Crystal & Space group & Functional & Bulk modulus B0 [GPa] \\
\hline
HgZn4S5 & #82 & r²SCAN+rVV10 & 77 \\
HfRh3B & #221 & r²SCAN+rVV10 & 250 \\
LiCd2InS4 & #8 & DFT (r2SCAN) & 48 \\
Tl2SrO2 & R-3m & r²SCAN+rVV10 & 40 \\